In dangling bond (backed by two As and two O) with Si in place of the In near the interface of Al2O3 on In-terminated InAs(001), d = 1.0 Å into InAs, measured from interface 1 (Al2O3 on the upper, cation-terminated (001) face of InAs) | DFT (r2SCAN) (remark: one site in one model; shallow levels aren't counted) | stable charge state across the InAs band gap 1 e
an In vacancy near the interface of HfO2 on In-terminated InAs(001), 1.0 Å into the InAs from interface 2, the lower cation-terminated (001) face of InAs against HfO2, at a site bonded to 2 As + 2 O | hybrid DFT (HSE06) (remark: one site in one model; shallow levels aren't counted; the defect moves or rebonds away from this site) | stable charge state across the InAs band gap 3 e